Crystal; Symmetry; Case; Functional; Lowest optical phonon at the zone centre (negative if imaginary) [cm⁻¹]
MnP-type nickel monosilicide; -; +2.4% [001] uniaxial strain, lateral dimensions fixed; DFT (PBE); 142.2
Pt3NiGeSi3; Pm, monoclinic; -; MACE-MPA-0 (machine-learned potential); 49.02
ordered Mg0.4Zn0.6O; R3m, rhombohedral; -; SevenNet-l3i5 (machine-learned potential); 61.02
GeSb2SeTe3; Imm2, orthorhombic; -; PET-OMat-S (machine-learned potential); -86.71
alpha-lithium aluminate; -; -; DFT (PBE); 235.8
cubic Ag2O; Pn-3m; -; MACE-MPA-0 (machine-learned potential); 29.03
InSn2N; P63/mmc, hexagonal; -; PET-OMAD-S (machine-learned potential); 18.02
ordered W0.75Mo0.25O3; P4, tetragonal; (100)-plane biaxial strain: -3%; PET-OMat-S (machine-learned potential); -160.7